HfN (Fm$\bar{3}$m), $\mathrm{Cr_{Hf}}$ / optB86b-vdW on r2SCAN geometries / atomic magnetic moment of chromium 2.34 Bohr magnetons
V$_{2}$AlC (P6$_{3}$/mmc), Cr diffusion by exchange with a vacancy, occupying the Al lattice site, associated with a missing Al atom / r2SCAN meta-GGA / magnetic moment of Cr in the lowest-energy state 2.87 Bohr magnetons / ΔV$_{rel}$ (ground state) 0.0 Å^3 / closest Cr-V contact in the lowest-energy structure 2.72 Å / closest Cr-Al contact in the lowest-energy structure 2.83 Å